DFT results

PtSi2 [Fm-3m] | r2SCAN meta-GGA | energy of formation -0.43 eV per atom
EuPdGe [P2_1/c] | r2SCAN meta-GGA | energy of formation -0.84 eV per atom
Rb2IBr3 [P4_2/nmc] | r2SCAN+rVV10 | energy of formation -1.30 eV per atom
YScPt2Ga2 [P-3m1] | r2SCAN meta-GGA | energy of formation -1.17 eV per atom
Mn4Co11Ga5 [R-3m] | r2SCAN meta-GGA | energy of formation -0.21 eV per atom
NaEuPt2P2 [P6_3/mmc] | r2SCAN meta-GGA | energy of formation -0.96 eV per atom
In7SnBi2 [P-1] | r2SCAN+rVV10 | energy of formation 0.02 eV per atom
CsLiTeI6 [P312] | r2SCAN+rVV10 | energy of formation -0.74 eV per atom